amorphous In-Ga-Zn oxide (In:Ga:Zn = 1:1:2), O atom (neighbours Zn at 1.95 Å (which has 4 O), Zn at 1.99 Å (4 O), In at 2.18 Å (5 O), In at 2.40 Å (5 O); 2.5 Å from the defect) at interstitial H (charge 0; as H on metal; nearest metals Zn at 1.7 Å, Zn at 1.7 Å, Ga at 2.7 Å, Zn at 3.1 Å and In at 3.2 Å)
functional: LAK on r2SCAN geometries
remark: a learned potential made the glass; the structure isn't a minimum in HSE06; this form is never the stable one in HSE06
s-orbital spin population in the atom's PAW sphere: 0.003 electrons
p-orbital spin population in the atom's PAW sphere: 0.093 electrons